First-principles data

ScZr2In in P4/mmm, partner: MgO(001), face: (0 0 1)
functional: a learned potential, on a structure that it relaxed and DFT didn't
MLIP work of adhesion to MgO(001) (MLIP-relaxed structure, no DFT relaxation): 1.95 J m⁻²

orthorhombic SnTi3, partner: MgO(001), face: (0 0 1)
functional: a learned potential, on a structure that it relaxed and DFT didn't
MLIP work of adhesion to MgO(001) (MLIP-relaxed structure, no DFT relaxation): 0.72 J m⁻²